Simulation summary

orthorhombic perovskite potassium niobium oxide, zirconium on the niobium site (Zr_Nb), 1 out of 8 | r²SCAN | substitutional energy: 0.51 eV